Simulation summary

PBEsol on HSE06 geometries predicts that a regular Si-Si bond with added Cl (charge -1; 1.1 Å into the Si from the interface; nearest its centre are Si at 0.6 Å, O at 1.0 Å and O at 1.7 Å) in a stack of structural model 2 of SiO2 on (001)-oriented Si (remark: atoms' shifts narrowly missed their lab check; one small model of the interface; the passivant doesn't stay bonded at the defect) has a defect-induced initial-state O 1s core-level shift for one atom 6.3 Å from the defect center of -0.47 eV.